Simulation summary

## Nd2O5C in Cmcm, orthorhombic
DFT (r2SCAN) results
formation energy from the elements: -2.97 eV/atom

## Am3AlFeS7 in P6_3, hexagonal
DFT (r2SCAN) results
formation energy from the elements: -1.61 eV/atom

## PtCa3Ba in Pm-3m, cubic
DFT (r2SCAN) results
formation energy from the elements: -0.48 eV/atom

## Na2Ru2O7 in C2/m
DFT (r2SCAN) results
formation energy from the elements: -1.26 eV/atom

## SnPd4Mg in C2/m, monoclinic
DFT (r2SCAN) results
formation energy from the elements: -0.52 eV/atom

## WHCl6 in P-1, triclinic
r2SCAN+U+rVV10 results
formation energy from the elements: -0.83 eV/atom

## Al2CoY6 in Imm2, orthorhombic
DFT (r2SCAN) results
formation energy from the elements: -0.23 eV/atom

## BaGdCuO5B in P4bm, tetragonal
r2SCAN+U results
formation energy from the elements: -2.80 eV/atom

## Ni10TmSi2 in P4/nmm, tetragonal
DFT (r2SCAN) results
formation energy from the elements: -0.43 eV/atom

## NpKH2Br8 in P-1, triclinic
r2SCAN+rVV10 results
formation energy from the elements: -1.07 eV/atom

## Ga5Co2Sc4 in P2/m, monoclinic
DFT (r2SCAN) results
formation energy from the elements: -0.49 eV/atom

## Ca3AgAu6Ge4 in Imm2
DFT (r2SCAN) results
formation energy from the elements: -0.51 eV/atom

## TcNa3F8 in Pm-3m, cubic
DFT (r2SCAN) results
formation energy from the elements: -2.67 eV/atom

## Ca5PuN4 in C2/m
DFT (r2SCAN) results
formation energy from the elements: -1.07 eV/atom

## In3Pd3Mg2 in P6_3/mcm, hexagonal
DFT (r2SCAN) results
formation energy from the elements: -0.55 eV/atom

## ZnCuCoTi in F-43m, cubic
DFT (r2SCAN) results
formation energy from the elements: -0.21 eV/atom